Relaxed structures from a DFT study of interstitial Co in Zn2SnO4 (P4122)

They can include metastable forms and reference structures, such as a clean host or a free molecule. Learned potentials proposed many of the starting structures, and made any amorphous part.

A periodic cell (CoO64Sn16Zn32, charge +2, atomic moments summing to 2.9 μB), relaxed in r2SCAN with forces of up to 0.31 eV/Å left:
113
Lattice="6.133 6.133 -8.6148 6.133 -6.133 -8.6148 -6.133 6.133 -8.6148" pbc="T T T"
Zn 4.787 6.106 -23.694
O 4.62 3.216 -21.595
Zn 6.17 4.737 -21.595
O 4.625 6.031 -21.549
O 7.68 3.221 -21.425
Zn 4.593 7.652 -20.415
O 2.899 4.546 -19.512
Sn 7.607 3.048 -19.38
O 2.96 1.562 -19.296
O 6.224 1.579 -19.256
O 9.093 1.591 -19.25
O 2.939 7.674 -19.284
O 6.266 4.572 -19.068
Zn 4.394 4.539 -18.344
O 1.587 2.914 -17.339
O 7.859 3.094 -17.289
O 1.576 6.162 -17.284
O 1.595 9.027 -17.305
O 4.553 0.031 -17.164
O 7.721 0.107 -17.233
O 10.735 0.081 -17.173
Zn 6.102 1.31 -17.204
Zn 0.046 1.363 -17.223
Sn 3.066 1.414 -17.227
Sn 9.239 1.448 -17.178
O 4.61 6.152 -17.172
Zn 0.031 7.493 -17.214
Sn 3.078 7.541 -17.218
O 4.559 2.929 -17.122
Zn 6.5 4.68 -16.894
Zn 1.569 4.547 -16.144
O 3.194 1.534 -15.151
Zn 4.758 -0.018 -15.069
O 0.002 1.522 -15.127
O 6.071 1.567 -15.144
O 9.402 1.559 -15.12
O 5.971 4.56 -15.067
O -0.025 7.671 -15.137
O 3.212 7.684 -15.146
Sn -1.395 9.181 -15.057
O 3.212 -1.599 -14.977
Sn -1.333 3.018 -14.961
Sn 4.642 3.02 -15.023
O 3.176 4.53 -14.955
O 0.004 4.552 -14.961
Zn -1.3 6.128 -14.985
Zn 4.696 6.155 -15.003
O -0.027 10.68 -15.044
Zn 1.591 1.548 -13.958
Zn 7.704 1.577 -14.02
Zn 1.58 7.667 -13.977
O 4.551 -2.944 -12.998
Zn 6.174 -1.37 -12.969
Sn 9.221 -1.444 -12.957
O 4.578 -0.065 -12.967
O 4.569 3.196 -12.974
O 7.753 -2.957 -12.872
Sn 3.087 -1.444 -12.919
O 7.736 -0.059 -12.904
O -1.537 3.179 -12.919
Sn -3.042 4.675 -12.881
Sn 3.079 4.688 -12.89
Zn 6.158 4.729 -12.931
Zn 0.023 4.774 -12.864
O -1.548 6.069 -12.919
O 4.585 6.052 -12.944
O 1.568 -0.087 -12.838
O 1.594 3.192 -12.803
O 7.717 3.196 -12.828
O 1.594 6.085 -12.812
Zn 4.59 1.552 -11.828
Zn -1.521 7.691 -11.812
Zn 4.583 7.675 -11.839
O 6.272 -1.58 -10.905
Sn 7.596 -3.12 -10.812
O 2.96 -1.572 -10.843
Zn 1.415 0.044 -10.807
Zn 7.551 0.005 -10.801
Sn 7.572 3.038 -10.758
O -3.204 4.529 -10.826
O 6.204 4.541 -10.816
O 0.083 4.585 -10.775
O 2.943 4.558 -10.815
O 6.192 -4.577 -10.701
O 6.192 1.527 -10.676
O 0.085 1.563 -10.666
O 2.939 1.585 -10.66
Sn 1.441 3.08 -10.747
Zn 1.423 6.132 -10.72
Zn 4.724 -1.614 -9.854
Zn -1.562 4.551 -9.686
Zn 4.61 4.584 -9.681
O 1.591 2.945 -8.673
O -4.552 6.168 -8.678
O 1.618 0.055 -8.642
Zn -0.01 1.486 -8.603
Sn 3.089 1.51 -8.599
O 4.518 -3.102 -8.452
O 4.426 -0.074 -8.538
O -1.583 2.909 -8.516
O 4.614 2.902 -8.524
Co 2.901 -1.463 -8.13
Zn -4.541 4.548 -7.56
Zn 1.572 4.596 -7.512
O -0.055 1.548 -6.527
O 3.25 1.564 -6.536
Sn -1.426 3.052 -6.449
O 3.25 4.542 -6.396
O -0.056 4.556 -6.411
O 3.357 -1.614 -6.295
Zn 1.572 1.511 -5.398
O 1.582 -0.089 -4.249
Zn 1.377 -0.031 -2.15

A periodic cell (CoO64Sn16Zn32, charge +1, atomic moments summing to 2 μB), relaxed in r2SCAN with forces of up to 0.20 eV/Å left:
113
Lattice="6.133 6.133 -8.6148 6.133 -6.133 -8.6148 -6.133 6.133 -8.6148" pbc="T T T"
O 6.105 4.595 -23.659
Zn 4.795 6.16 -23.697
O 4.563 3.279 -21.684
Zn 6.158 4.79 -21.557
O 4.584 6.102 -21.61
O 7.766 3.257 -21.486
O 6.193 1.781 -19.677
O 2.958 4.557 -19.49
O 6.228 4.628 -19.452
Sn 7.625 3.154 -19.412
O 2.931 1.587 -19.331
O 9.133 1.65 -19.306
O 2.936 7.712 -19.285
Zn 4.605 4.559 -18.337
O 7.807 0.107 -17.282
Sn 3.102 1.417 -17.263
O 1.628 2.921 -17.329
O 7.753 2.952 -17.34
O 1.542 6.159 -17.291
O 1.605 9.05 -17.319
O 10.762 0.089 -17.194
Zn 0.066 1.392 -17.226
Sn 9.304 1.492 -17.226
O 4.634 2.87 -17.163
O 4.563 6.145 -17.167
Zn 0.006 7.506 -17.228
Sn 3.044 7.498 -17.206
Zn 6.334 1.505 -17.036
Zn 1.554 4.546 -16.164
O 3.251 1.543 -15.193
O 9.373 1.611 -15.161
Zn 4.778 -0.022 -15.082
O -0.021 1.594 -15.14
O 6.091 1.555 -15.084
Sn -1.395 3.088 -15.065
Sn 4.704 3.06 -15.074
Zn 4.771 6.116 -15.078
Zn -1.373 6.152 -15.099
O -0.052 7.724 -15.13
O 3.209 7.689 -15.141
Sn -1.411 9.242 -15.124
O 9.364 -1.533 -15.023
O 3.207 4.522 -15.015
O 6.085 4.546 -15.03
O -0.037 4.592 -15.01
Zn 1.588 1.568 -14.014
Zn 7.741 1.573 -13.982
Zn 1.553 7.715 -13.983
O 4.588 -2.912 -13.008
Sn 9.206 -1.393 -12.952
O 4.602 -0.048 -12.992
O -1.578 3.218 -13
O 4.553 3.186 -13.013
Sn 3.08 4.668 -12.959
O -1.577 6.072 -13.022
O 4.567 6.058 -12.983
O 7.739 -2.916 -12.858
Sn 3.101 -1.401 -12.949
Zn 6.159 -1.376 -12.938
O 1.6 -0.031 -12.887
O 7.707 -0.041 -12.875
Zn 0.008 4.78 -12.925
Zn 6.141 4.76 -12.928
O 1.566 3.218 -12.827
O 7.705 3.205 -12.845
O 1.597 6.068 -12.849
Zn -1.703 7.779 -12.045
Zn 4.575 1.547 -11.839
Zn -1.555 1.559 -11.843
O 2.977 -1.526 -10.869
O -3.248 4.541 -10.878
O 2.945 4.551 -10.862
Sn 7.585 -3.052 -10.784
O 6.214 -1.56 -10.837
Zn 1.407 0.046 -10.793
Zn 7.53 -0.005 -10.779
Sn 7.544 3.043 -10.776
Sn 1.418 3.077 -10.757
O -0.053 4.509 -10.786
O 6.193 4.561 -10.84
Zn 1.775 6.191 -10.798
O 6.217 -4.556 -10.722
O 6.19 1.546 -10.713
O 0.055 1.578 -10.708
O 2.926 1.602 -10.691
Co -0.564 6.365 -10.321
Zn 4.612 -1.518 -9.696
Zn -1.762 4.289 -9.666
Zn 4.613 4.592 -9.683
O 1.582 0.073 -8.675
O 1.584 2.953 -8.701
O -4.525 6.183 -8.69
O 4.566 0.083 -8.56
Zn 0.002 1.333 -8.618
Sn 3.069 1.458 -8.622
O 4.571 2.941 -8.562
O -1.563 6.086 -8.638
O 4.616 -3.158 -8.527
O -1.569 2.816 -8.497
Zn 1.576 -1.523 -7.536
Zn -4.546 4.571 -7.548
Zn 1.586 4.596 -7.548
O 3.221 1.616 -6.556
O -0.047 1.544 -6.514
O 3.218 -1.578 -6.395
Sn -1.413 3.041 -6.442
O -2.881 4.558 -6.409
O -0.043 4.558 -6.436
Zn 1.574 1.568 -5.401
Sn 3.054 -1.438 -4.337
O 1.573 -0.053 -4.269
Zn -1.486 1.567 -3.28
Zn 1.368 0 -2.169

A periodic cell (CoO64Sn16Zn32, charge +1, atomic moments summing to 2 μB), relaxed in r2SCAN with forces of up to 0.19 eV/Å left:
113
Lattice="6.133 6.133 -8.6148 6.133 -6.133 -8.6148 -6.133 6.133 -8.6148" pbc="T T T"
Zn 4.727 6.096 -23.684
O 6.102 4.568 -23.603
O 4.569 3.186 -21.609
O 4.603 6.05 -21.588
Zn 6.107 4.623 -21.459
Sn 3.082 4.695 -21.522
O 7.735 3.13 -21.399
O 2.94 4.552 -19.453
O 6.196 4.513 -19.376
O 6.184 1.529 -19.285
O 9.071 1.535 -19.265
O 2.936 1.575 -19.301
Sn 7.569 3.014 -19.328
O 2.951 7.751 -19.321
Zn 4.575 4.557 -18.267
O 1.557 6.321 -17.384
Sn 3.098 1.413 -17.252
O 1.594 2.934 -17.301
O 7.713 2.889 -17.263
Sn 3.106 7.624 -17.258
O 1.599 9.093 -17.333
O 7.701 0.031 -17.247
O 1.574 0.067 -17.247
Zn 6.144 1.346 -17.187
Sn 9.198 1.396 -17.206
O 4.551 6.194 -17.162
O 4.571 0.035 -17.127
O 10.709 0.034 -17.144
O 4.561 2.909 -17.114
Zn 1.53 4.775 -16.384
Zn 7.688 4.562 -16.141
Zn 1.576 10.685 -16.149
O 3.153 1.595 -15.162
O 3.215 7.706 -15.177
O 6.054 1.536 -15.09
O 9.338 1.546 -15.133
O -0.055 1.581 -15.141
Sn -1.497 3.065 -15.063
Zn -1.358 6.138 -15.073
Zn 4.775 6.148 -15.077
O -0.035 7.694 -15.139
Sn -1.413 9.19 -15.069
O 9.354 -1.597 -14.977
Zn 4.768 -0.043 -15.045
Sn 4.727 3.062 -15.048
O -0.032 4.51 -15.034
O 3.154 4.489 -14.963
O 6.068 4.576 -15.019
O 3.203 -1.596 -14.936
Co 1.552 3.041 -14.909
Zn 1.502 0.951 -14.087
Zn 7.682 1.56 -13.98
Zn 1.575 7.666 -13.992
O 4.604 -2.984 -12.988
O 4.552 -0.1 -12.958
O -1.578 3.21 -13.002
O 4.566 3.208 -12.986
O -1.544 6.078 -12.987
O 4.588 6.086 -12.991
Zn 6.157 -1.388 -12.917
O 7.714 -0.065 -12.869
O 7.72 3.225 -12.852
Sn -3.057 4.719 -12.918
Sn 3.099 4.732 -12.865
Zn 0.006 4.776 -12.87
Zn 6.148 4.764 -12.92
O 7.729 -2.928 -12.835
Sn 3.122 -1.549 -12.844
O 1.579 3.279 -12.815
O 1.581 6.086 -12.835
O 1.566 -0.25 -12.725
Zn 4.562 1.542 -11.852
Zn -1.534 1.552 -11.857
Zn -1.54 7.68 -11.833
Zn 4.58 7.66 -11.808
O -3.194 4.581 -10.851
Sn 7.577 -3.067 -10.775
O 2.95 -1.649 -10.79
O 6.209 -1.564 -10.802
Zn 7.507 0.038 -10.823
Sn 1.443 3.04 -10.764
Sn 7.576 3.09 -10.788
O 0.07 4.548 -10.793
O 2.942 4.543 -10.811
O 6.203 4.588 -10.82
O 6.209 -4.57 -10.701
Zn 1.371 -0.048 -10.688
O 0.071 1.54 -10.711
O 2.934 1.55 -10.676
O 6.196 1.597 -10.744
Zn 1.38 6.105 -10.73
Zn 4.596 -1.575 -9.655
Zn -1.546 4.582 -9.688
Zn 4.595 4.563 -9.682
Zn 6.108 1.456 -8.653
O 1.589 2.902 -8.692
Zn 6.115 -4.779 -8.646
O 1.576 0.045 -8.643
Zn 0.014 1.375 -8.609
Sn 3.075 1.42 -8.605
O 4.555 -3.234 -8.511
O 4.593 0.057 -8.545
O -1.548 2.949 -8.522
O 4.57 2.924 -8.523
Zn 1.568 4.535 -7.53
O -0.04 1.564 -6.521
O 3.226 1.578 -6.539
Sn -1.417 3.052 -6.451
O 3.207 -1.557 -6.375
O -0.043 4.545 -6.384
Zn 1.576 1.559 -5.389
O 1.578 -0.048 -4.252
Zn 1.399 0.001 -2.15

A periodic cell (CoO160Sn40Zn80, charge +3), relaxed in r2SCAN:
281
Lattice="6.133 12.266 -8.6148 6.133 12.266 8.6148 12.266 -6.133 -8.6148" pbc="T T T"
Zn 17.031 6.138 -15.082
O 18.357 7.713 -15.147
O 16.825 3.223 -13.012
O 16.835 6.084 -12.987
O 16.82 9.341 -13.002
Sn 15.333 4.712 -12.925
Zn 18.406 10.895 -12.921
O 13.818 6.087 -12.847
O 13.855 9.349 -12.83
O 19.98 9.343 -12.839
Zn 16.862 7.687 -11.855
O 15.193 4.564 -10.855
Zn 13.646 0.029 -10.766
Sn 13.703 3.077 -10.764
O 12.322 4.586 -10.832
Zn 13.634 6.129 -10.764
Sn 13.776 9.184 -10.77
Sn 19.834 9.2 -10.767
O 12.305 10.654 -10.809
O 15.191 10.716 -10.834
O 18.462 10.701 -10.824
Zn 19.783 12.271 -10.773
O 12.323 1.586 -10.711
O 15.196 1.587 -10.681
O 15.194 7.683 -10.68
O 18.457 7.702 -10.71
O 12.235 7.817 -10.721
O 18.454 13.834 -10.706
O 21.335 13.84 -10.685
Zn 10.789 9.406 -10.282
Zn 10.704 4.542 -9.7
Zn 16.839 4.581 -9.698
Zn 16.877 10.696 -9.676
O 13.84 0.078 -8.67
O 13.847 2.943 -8.695
O 13.83 6.189 -8.678
O 7.743 9.033 -8.688
O 13.848 9.07 -8.707
O 7.751 12.339 -8.686
O 19.953 12.323 -8.675
O 13.663 12.451 -8.659
O 19.971 15.187 -8.699
Zn 12.262 -4.743 -8.613
O 10.703 0.056 -8.559
Zn 12.265 1.385 -8.614
Sn 15.338 1.454 -8.609
Zn 18.4 7.506 -8.61
Sn 15.34 7.558 -8.594
O 16.78 12.318 -8.568
O 10.842 12.544 -8.625
Zn 18.386 13.633 -8.63
Sn 15.309 13.704 -8.597
Sn 21.457 13.696 -8.613
Co 12.261 13.818 -8.604
O 10.683 2.918 -8.525
O 10.693 6.126 -8.526
O 16.834 6.188 -8.547
Zn 12.28 7.426 -8.51
Sn 9.175 7.474 -8.532
O 10.71 8.903 -8.451
O 16.82 9.054 -8.531
O 16.763 15.202 -8.543
Zn 19.967 16.836 -7.554
Zn 13.821 -1.507 -7.517
Zn 7.691 4.54 -7.536
Zn 13.833 4.563 -7.512
Zn 7.701 10.703 -7.546
Zn 13.781 10.728 -7.543
Zn 19.946 10.708 -7.547
O 12.235 13.83 -6.665
O 15.457 13.838 -6.552
O 9.349 -4.551 -6.545
Sn 10.837 -3.058 -6.465
Zn 10.899 0.008 -6.465
O 9.337 1.571 -6.539
O 12.211 1.569 -6.51
O 15.483 1.585 -6.536
Sn 10.833 3.064 -6.455
O 6.078 7.705 -6.522
O 9.328 7.686 -6.487
O 12.21 7.681 -6.454
O 15.469 7.71 -6.532
O 18.342 7.705 -6.505
Sn 4.701 9.208 -6.466
Sn 16.958 9.204 -6.46
Zn 10.895 12.252 -6.476
Zn 17.018 12.26 -6.463
O 18.33 13.824 -6.543
O 21.605 13.85 -6.548
O 9.368 13.852 -6.53
Sn 16.964 15.323 -6.477
Zn 17.032 18.374 -6.505
O 9.333 -1.572 -6.375
O 12.208 -1.558 -6.397
O 9.325 4.542 -6.361
O 12.213 4.559 -6.387
O 15.487 4.566 -6.363
Zn 10.89 6.111 -6.411
Zn 17.033 6.138 -6.443
Sn 10.832 9.179 -6.418
O 6.082 10.706 -6.425
O 9.362 10.7 -6.401
O 12.186 10.699 -6.414
O 15.446 10.695 -6.401
O 18.333 10.702 -6.409
Sn 10.85 15.346 -6.43
O 12.215 16.841 -6.383
O 15.452 16.797 -6.4
O 18.343 16.814 -6.433
O 21.605 16.832 -6.38
Zn 7.699 1.553 -5.399
Zn 13.831 1.565 -5.383
Zn 7.667 7.698 -5.358
Zn 7.681 13.835 -5.368
Zn 13.832 13.811 -5.402
Zn 19.951 13.841 -5.405
Zn 19.974 19.945 -5.397
Zn 13.839 7.687 -5.342
Zn 6.189 -1.388 -4.374
O 10.702 -0.05 -4.351
O 10.675 3.2 -4.382
O 16.849 3.214 -4.376
O 4.575 3.288 -4.42
O 4.562 6.105 -4.372
O 10.68 9.348 -4.367
O 16.817 9.353 -4.395
O 10.701 12.222 -4.388
O 16.816 12.212 -4.374
O 16.813 15.445 -4.409
O 10.699 15.457 -4.385
O 10.705 18.338 -4.355
O 16.842 18.255 -4.441
Sn 9.22 -1.425 -4.317
O 13.839 -0.058 -4.258
Sn 9.194 4.69 -4.295
Zn 12.277 4.75 -4.292
Sn 15.346 4.701 -4.291
Zn 6.131 4.803 -4.322
O 10.697 6.056 -4.328
O 16.854 6.075 -4.337
Sn 9.195 10.846 -4.317
Sn 15.317 10.84 -4.321
Zn 6.131 10.892 -4.313
Zn 12.255 10.892 -4.293
Zn 18.381 10.905 -4.308
O 7.696 12.215 -4.262
O 13.812 12.214 -4.273
O 19.942 12.231 -4.255
Sn 15.315 16.916 -4.331
Sn 9.202 16.966 -4.303
Zn 12.263 17.034 -4.286
Zn 18.421 16.965 -4.336
O 7.7 -0.052 -4.215
O 7.688 3.18 -4.208
O 13.856 3.206 -4.216
O 7.699 6.069 -4.235
O 13.844 6.068 -4.233
O 13.836 9.349 -4.222
O 7.707 9.352 -4.227
O 13.819 15.449 -4.239
O 19.974 15.48 -4.228
O 13.861 18.345 -4.232
Zn 16.854 19.826 -3.426
Zn 4.529 1.789 -3.282
Zn 10.721 1.567 -3.232
Zn 4.576 7.719 -3.233
Zn 10.709 7.685 -3.215
Zn 16.836 7.711 -3.236
Zn 10.7 13.808 -3.213
Zn 16.841 13.812 -3.226
Zn 10.713 19.961 -3.229
O 15.183 16.819 -2.255
Zn 7.625 0.008 -2.152
Sn 7.557 3.075 -2.158
O 9.043 4.538 -2.215
O 2.954 4.555 -2.246
O 6.183 4.553 -2.213
O 12.332 4.565 -2.199
O 15.21 4.552 -2.225
Sn 7.567 9.209 -2.156
Sn 13.7 9.205 -2.152
Sn 19.834 9.239 -2.156
O 6.191 10.707 -2.208
O 9.056 10.701 -2.246
O 12.325 10.704 -2.208
O 15.187 10.702 -2.246
O 18.463 10.727 -2.213
Zn 7.507 12.267 -2.155
Zn 13.644 12.263 -2.155
Sn 13.693 15.316 -2.159
O 9.061 16.819 -2.239
O 12.316 16.814 -2.211
Zn 13.627 18.364 -2.154
O 15.358 22.897 -2.221
O 9.03 1.582 -2.055
Sn 13.708 3.066 -2.15
Zn 7.509 6.144 -2.15
Zn 13.65 6.135 -2.148
O 6.193 7.705 -2.098
O 9.056 7.715 -2.066
O 12.329 7.702 -2.094
O 15.2 7.723 -2.069
O 18.465 7.741 -2.089
O 9.053 13.84 -2.071
O 12.322 13.82 -2.102
O 15.191 13.841 -2.07
O 12.365 19.952 -2.108
Sn 13.72 21.454 -2.127
O 6.13 1.536 -1.957
O 2.964 1.582 -2.041
O 15.35 20.085 -2.027
Zn 4.684 -0.314 -1.856
Zn 4.587 4.626 -1.077
Zn 10.714 4.586 -1.086
Zn 16.846 4.573 -1.067
Zn 10.701 10.708 -1.101
Zn 16.833 10.718 -1.089
Zn 10.698 16.847 -1.084
O 7.576 2.868 -0.062
O 1.615 2.982 -0.084
O 7.696 6.194 -0.053
O 13.841 6.198 -0.052
O 7.715 9.07 -0.079
O 13.844 9.061 -0.079
O 7.709 15.19 -0.079
O 13.835 15.178 -0.085
O 13.805 18.421 -0.081
Sn 3.046 1.505 0.049
O 16.851 6.201 0.044
Zn 6.132 7.533 0.002
Zn 12.275 7.508 -0.007
Sn 9.197 7.575 -0.001
Sn 15.342 7.571 -0.003
O 7.7 12.326 -0.045
O 10.697 12.332 0.021
O 13.824 12.327 -0.046
Zn 12.267 13.645 -0.012
Sn 9.191 13.703 -0.003
Sn 15.334 13.689 0.001
O 10.696 18.459 0.049
Zn 12.248 19.78 -0.003
O 4.694 2.9 0.078
O 4.571 6.201 0.07
O 10.697 6.201 0.051
O 4.568 9.072 0.092
O 10.686 9.073 0.084
O 16.831 9.07 0.081
O 10.687 15.188 0.076
O 10.696 21.321 0.076
Zn 7.674 4.604 1.089
Zn 7.681 10.711 1.067
Zn 13.838 10.706 1.058
O 6.085 7.707 2.109
O 9.34 7.732 2.076
O 12.209 7.701 2.11
Sn 10.843 9.198 2.136
Zn 10.893 12.257 2.057
O 9.367 13.816 2.093
O 12.179 13.811 2.137
Sn 10.833 15.347 2.128
Zn 10.894 18.412 2.142
O 3.22 4.545 2.231
Zn 4.76 6.151 2.166
Sn 4.71 9.21 2.163
O 6.099 10.703 2.236
O 12.201 10.723 2.216
O 9.332 16.822 2.226
O 12.209 16.837 2.199
O 9.383 10.747 2.252
Zn 7.693 7.682 3.231
Zn 7.689 13.835 3.228
O 10.704 9.343 4.224
Sn 9.193 10.838 4.291
Zn 6.138 10.886 4.324
Sn 9.182 17.018 4.287
O 7.748 9.338 4.424
O 7.725 12.219 4.408
O 7.741 15.475 4.396
O 10.729 12.186 4.618
O 6.248 10.705 6.439
Zn 7.456 12.312 6.468
